We ran RPBE on the Pd3Se8(10-11) surface (R-3) (remark: relaxed again to a volume 8% larger than its try's) and found that its adsorption energy of H by RPBE is 0.054 eV, its adsorption energy of CO by RPBE is -0.03 eV and its adsorption energy of H less that of CO by RPBE is 0.09 eV.